First-principles data

With BEEF-vdW, we obtain for SrCaMo$_{2}$O$_{8}$ (I-4, no. 82) an E$_{form}$ of -2.66 eV atom⁻¹.